Simulation summary

| crystal | symmetry | system | functional | remark | result |
|---|---|---|---|---|---|
| CH on Te's site in free-standing monolayer GaTe | - | - | rev-vdW-DF2 | - | most stable charge with Fermi level in mid gap -1 e |
| α-quartz SiO2 | - | Sc-on-Si substitution, charge 0, spin 1/2, about C1 symmetry, nucleus: Sc with 4 O at 1.89 to 2.11 Å, part of the defect, 2.11 Å from the atom with the most spin | DD-PBE0 on HSE06 geometries | transition-metal guests' couplings missed their lab check; HSE06, which gave the structure, may spread the hole too far | isotropic ⁴⁵Sc hyperfine coupling a -22.2 MHz; axial ⁴⁵Sc hyperfine coupling b (A∥ = a + 2b) -0.36 MHz |
| InGaZnO4 in a low-density amorphous state at 4.75 g/cm³ | - | H atom (neighbours Zn at 1.65 Å (which has 3 O), In at 2.08 Å (5 O); nearest O at 2.48 and 2.62 Å) at interstitial H (charge 0; as H on metal; nearest metals Zn at 1.6 Å, In at 2.1 Å, Zn at 3.2 Å, In at 3.5 Å and Ga at 3.6 Å) | HSE06 on r2SCAN geometries | a learned potential made the glass; the structure isn't a minimum in HSE06; this form is never the stable one in HSE06 | net s spin on the atom (in its PAW sphere) 0.178 electrons |
| the reaction RuCl4(g) + 4 Al(CH3)3(g) → Ru(s) + 4 Al(CH3)2Cl(g) + 4 CH3(g) | - | - | r2SCAN+rVV10//rev-vdW-DF2 | this method missed its lab check, putting depositions too far uphill | electronic reaction energy -0.30 eV; reaction free energy with each gas at 1 bar (200 °C) -2.60 eV; reaction free energy with each gas at 1 bar (300 °C) -3.02 eV; reaction free energy with each gas at 1 bar (400 °C) -3.43 eV |
| F-terminated amorphous Al2O3 (7.2 F nm⁻²) | - | Cl atom (bonded to B, and to Al of the surface; Cl-B 2.08 Å, Cl-surface Al 2.25 Å) of intact adsorbed BCl3, coverage 0.90 per nm² | HSE06 ΔSCF on r2SCAN+rVV10 geometries | its lab check passed, but had no case like this; one small patch, and a learned potential made the glass; the surface is metastable, as it has a lower form; partly dissociated, with a bond stretched by over 18%; at best metastable, as a reacted form is lower; a bond of the surface opens | core-level Cl 2p3/2 binding energy (from the vacuum level of the adsorbate-free surface, calibrated to one measured line) 206.21 eV |
| CH3NHCH* → CH3NHC* + H* on Ir(111) | - | - | r2SCAN+rVV10//rev-vdW-DF2 | the same calculation in rev-vdW-DF2 missed its lab check | activation barrier from the adsorbed reactant 0.70 eV |
| hydroxylated tetragonal SrTiO3(001), SrO-ended, with 3.3 OH that bridge two Sr and 3.3 lattice OH per nm² | - | band of the skeletal bend at OH bonded to two Sr and Ti (mixed with the skeletal bend at OH bonded to two Sr; 3 modes per cell), 1.2 nm² cell | r2SCAN+rVV10 | such values missed their lab check in r2SCAN+rVV10; the real surface's full reconstruction is left out; less sure, as it couples to atoms that were held | harmonic wavenumber (intensity-weighted mean) 471 cm-1; harmonic wavenumber with D in place of H 456 cm-1 |
| nickel in the core of the Σ = 19 (116)[1-10] symmetric tilt CSL boundary in bcc molybdenum | - | substituting for Mo, 1.63 solute atoms per nm² | PBEsol + Landauer transport | the same calculation in r2SCAN missed its lab check on pure metals' clean boundaries; may not be converged | specific resistance added to the clean boundary's -0.080 fΩ m²; specific resistance 0.740 fΩ m²; mean electron reflection probability 48.5 %; Landauer conductance per area 0.6550 ×10¹⁵ S/m² |
| 3C-SiC | - | Cd-on-Si substitution, charge -2, no free-carrier scattering, 1e20 defects/cm³ | r2SCAN + T-matrix and Boltzmann transport | this method missed its lab check on dopants that give free carriers; the defect's scattering is probably a little low; may not be converged in the phonon mesh | lattice thermal conductivity at 300 K (with only the defect's force-constant change) 317 W/(m K) |
| clean Si(100)-p(2×2) with buckled dimers | - | band of the N-C stretch of CH2 bonded to C and N (mixed with the N-C stretch of CH3 bonded to N; the higher in wavenumber of 2 such; 2 modes per cell) at the reacting site after the step Hf(NEtMe)4 → Hf(NEtMe)3* + NEtMe*, 1.2 nm² cell | r2SCAN+rVV10 | the product may have lower forms | mean length of the stretching bonds 1.454 Å; Cartesian force constant between the bond's two atoms (along the bond) 18.9 eV/Å²; share of the named motion in the band 28 % |
| TiCpCl2 adsorbed on Al-terminated Al3Ti(110) | - | - | rev-vdW-DF2 | - | shortest bond from adsorbate Ti to surface Ti 3.00 Å; shortest bond from adsorbate Ti to surface Al 3.01 Å; shortest bond from adsorbate Cl to surface Al 2.31 Å; longest Ti-C bond length within the adsorbate 2.42 Å; longest C-C bond length within the adsorbate 1.42 Å; Ti-Cl bond length within the adsorbate 2.52 Å |
| pair of neutral Ag and Cd atoms in vacuum | - | lowest electronic state found, classical scattering by the repulsive part of the potential, by centre-of-mass energy | scalar-relativistic PBE0 | not checked against measurements | momentum-transfer cross section (at 100 eV) 5.38 Å²; momentum-transfer cross section (at 300 eV) 3.44 Å²; momentum-transfer cross section (at 1000 eV) 1.91 Å²; momentum-transfer cross section (at 3000 eV) 1.05 Å² |
| pair of neutral In and La atoms in vacuum | - | lowest electronic state found, classical scattering by the repulsive part of the potential, La striking In at rest, by laboratory energy | scalar-relativistic r2SCAN | not checked against measurements | nuclear stopping cross section (at 221 eV) 642 eV Å²; nuclear stopping cross section (at 663 eV) 1200 eV Å²; nuclear stopping cross section (at 2210 eV) 2280 eV Å²; nuclear stopping cross section (at 6629 eV) 3680 eV Å² |
| gas-phase dissociative electron attachment e⁻ + Ta(NEt)F3 → TaF3⁻ + NEt | - | - | B2GP-PLYP-D3(BJ)//ωB97X-D3(BJ) | not checked against measurements | thermochemical threshold energy at 0 K 5.30 eV |
| CH2CHC(ads) on NiSi2(111) with Si termination | - | - | r2SCAN+rVV10//rev-vdW-DF2 | the same calculation in rev-vdW-DF2 missed its lab check | formation energy (against CH4(g) and H2(g)) 3.98 eV |
| monoclinic HfO2 | P21/c | interstitial Mo, in the lowest form on its migration path | r2SCAN | a rival form or path lies close; not checked against measurements | relaxation volume (charge +2, Fermi level at the valence band top) 8.1 Å³; relaxation volume (charge +2, Fermi level at the conduction band bottom) 9.8 Å³ |
| pair of neutral V and Cs atoms in vacuum | - | lowest electronic state found, spin-unrestricted | scalar-relativistic r2SCAN | - | expectation value of S² (2.2 Å apart) 12; expectation value of S² (2.4 Å apart) 12; expectation value of S² (2.6 Å apart) 12; expectation value of S² (2.8 Å apart) 12 |
| amorphous In-Ga oxide (In:Ga = 1:1) | - | In atom (with a share of the trapped electrons; neighbours O at 2.10, 2.15, 2.19 and 2.30 Å; nearest metal In at 2.91 Å; 2.0 Å from the defect) at an O vacancy holding one H (charge -1; as H on metal; the missing O was bonded to 3 In and 1 Ga; nearest metals In at 2.0 Å, Ga at 2.1 Å, In at 2.2 Å, In at 2.4 Å and Ga at 3.2 Å) | HSE06 ΔSCF on r2SCAN geometries | not checked against measurements; a learned potential made the glass; it may ionize in a larger cell; metals trap two of the electrons, and in HSE06 such forms are almost never as stable as charge +1; without the cell's charged background, about 0.2 eV higher per unit of positive charge | core-level In 3d binding-energy shift (relative to its element's mean in the defect-free film) -1.15 eV |
| zinc-blende BP | #216 | Cu interstitial, charge +1, no free-carrier scattering, 1e20 defects/cm³, 300 K, relaxation-time approximation | r2SCAN + T-matrix and Boltzmann transport | this method missed its lab check on dopants that give free carriers | phonon frequency (below which 50% of the heat is carried) 6.3 THz; phonon mean free path (below which 50% of the heat is carried) 110 nm |
| amorphous In-Ga-Zn oxide (In:Ga:Zn = 2:1:1) | - | Ga atom (bonded to 4 O; 2.33 Å from the defect) at an O vacancy holding two H (charge +2; as one H on metal and a hydroxyl; the missing O was bonded to 1 In, 1 Ga and 2 Zn; nearest metals In at 1.8 Å, Zn at 2.0 Å, Zn at 2.2 Å, Ga at 2.4 Å and Zn at 3.6 Å) | HSE06 on r2SCAN geometries | such values missed their lab check; a learned potential made the glass | quadrupole coupling C_Q of ⁷¹Ga 21.2 MHz |
| clean MgO(100) surface | - | surface Mg atom (bonded to 5 O, and to Cl of the adsorbate; level with the adsorbate-free surface's top heavy atom) beside intact adsorbed SiMe3Cl, coverage 0.71 per nm² | HSE06 ΔSCF on r2SCAN+rVV10 geometries | its lab check passed, but had no case like this; at best metastable, as a reacted form is lower | core-level Mg 2p3/2 binding-energy shift (relative to the substrate's own line) 0.66 eV |
| CH2C(O)CHO* → CH2C(O)CO* + H* on Cu(111) | - | - | rev-vdW-DF2 | not checked against measurements | reaction energy (each species adsorbed separately) 0.52 eV |
| tetragonal ZrO2 | - | Bi-on-Zr substitution | r2SCAN with HSE06 band edges | spin-orbit coupling matters here, and is left out; the host's gap may be too narrow; this method missed its lab check | transition level above valence band (+1/-1) 2.18 eV; transition level below conduction band (+1/-1) 3.53 eV |
| amorphous In-Ga-Zn oxide (In:Ga:Zn = 1:1:2) | - | O atom (bonded to 1 In and 3 Zn; 3.41 Å from the defect) at an O vacancy (charge 0; the missing O was bonded to 1 In, 1 Ga and 2 Zn; nearest metals In at 1.5 Å, Zn at 2.2 Å, Zn at 2.3 Å, Ga at 2.7 Å and Zn at 3.5 Å) | r2SCAN | such values missed their lab check; a learned potential made the glass | quadrupole coupling C_Q of ¹⁷O -3.67 MHz; field-gradient asymmetry η 0.73 |
| In-substituted wurtzite Al0.83Sc0.17N (8.33% cation-site substitution) | - | stress-free, one quasi-random Al36Sc8In4N48 cell | r2SCAN+rVV10 | - | effective coordination number of N 3.8; mean bond length of N 1.932 Å |
| an isolated pair of neutral Y and Hf atoms | - | lowest electronic state found, spin-unrestricted | scalar-relativistic r2SCAN | - | expectation value of S² (0.35 Å apart) 3.76; expectation value of S² (0.4 Å apart) 0.76; expectation value of S² (0.45 Å apart) 0.76; expectation value of S² (0.5 Å apart) 0.79; expectation value of S² (0.6 Å apart) 0.76; expectation value of S² (0.7 Å apart) 0.76 |
| gaseous WOF⁺ | - | triplet, cation of: fluorooxotungsten | ωB97X-D3(BJ) | - | W-O distance 1.641 Å; W-F distance 1.814 Å; F-W-O angle 112 degrees |
| gaseous CHF2CF2 | - | name: 1,1,2,2-tetrafluoroethyl radical | binary-encounter-Bethe (BEB) theory on Hartree-Fock orbitals with an ωB97M-V threshold | not checked against measurements | electron-impact ionization rate coefficient (Maxwellian electrons, kT = 2 eV) 3.8e-17 m³/s; electron-impact ionization rate coefficient (Maxwellian electrons, kT = 3 eV) 3.5e-16 m³/s; electron-impact ionization rate coefficient (Maxwellian electrons, kT = 5 eV) 3.2e-15 m³/s; electron-impact ionization rate coefficient (Maxwellian electrons, kT = 10 eV) 2.5e-14 m³/s |
| gaseous Ir(CO) | - | name: carbonyliridium | ωB97X-D3(BJ) | - | harmonic wavenumber (mode 1 of 4 in ascending order) 437 cm-1; harmonic wavenumber (mode 2 of 4 in ascending order) 438 cm-1; harmonic wavenumber (mode 3 of 4 in ascending order) 604 cm-1; harmonic wavenumber (mode 4 of 4 in ascending order) 2124 cm-1 |
| one adsorbed Rh atom at an A-type step (square microfacet) of Rh(111) with an alternating Rh–Mg step edge | - | - | transition-state theory on r2SCAN+rVV10 with PBEsol's prefactor | this method missed its lab check on barriers; the adatom is metastable, as it's lower once it enters or rearranges the surface; the program warned about an electronic state; the slab's magnetism may be an artefact; the added element's arrangement is assumed | rate per path of descending the step by a hop (25 °C) 3.3e-07 s⁻¹; rate per path of descending the step by a hop (100 °C) 0.0021 s⁻¹; rate per path of descending the step by a hop (250 °C) 45 s⁻¹; rate per path of descending the step by a hop (400 °C) 11000 s⁻¹ |
| GaAs(100)-(2×2), ending in As-S pairs | - | surface S atom (bonded to As and 2 Ga; 0.4 Å below the surface's top heavy atom; one of 4 alike) | PBEsol ΔSCF on r2SCAN+rVV10 geometries | its lab check passed, but had no case like this | core-level S 2p3/2 binding energy (from the vacuum level, calibrated to one measured line) 167.04 eV |
| ZnCl2 adsorbate on a clean bixbyite In2O3(111) slab | - | coverage 0.56 per nm², intact | r2SCAN+rVV10 | not checked against measurements | adsorption energy (negative if bound) -2.35 eV |